| Crystal | Symmetry | Case | Method | Remark | Result |
|---|---|---|---|---|---|
| MnWP2 | P6_3/mmc, no. 194 | - | LDA | doubtful | spin polarization around the Fermi energy -14.49 % |
| Ca2Cu3Ga | R-3m, no. 166 | - | r2SCAN+rVV10 | - | formation energy -0.20 eV atom⁻¹ |
| Ba7Y3O2 | Cmmm | - | PBEsol | - | bulk modulus K 23 GPa |
| PbZnS2O8 | P-3, no. 147 | on the lattice of BaZnS2O8 | r2SCAN | - | me* 0.86 m_0 |
| Sn3GeN2 | P63/mmc | - | MACE-MPA-0 (machine-learned potential) | - | formation energy 0.42 eV atom⁻¹ |
| Li2RhO3 | Immm, no. 71 | on the lattice of Li2TaO3 | BLYP | - | electronic density of states near the Fermi level (within about 0.2 eV) 0.655 states/eV per atom |
| UFe4Si4 | I4/m, no. 87 | +3.6% biaxial strain in the (001) plane | rev-vdW-DF2 | not the ground state | electronic density of states near the Fermi level (within about 0.2 eV) 1.142 states/eV per atom; spin polarization around the Fermi energy 57.05 %; largest atomic spin magnetic moment 2.193 μB |
| MgCd4Zn3S8 | P3m1 | - | r2SCAN | - | mh* (harmonic average over directions) 0.562 m_0 |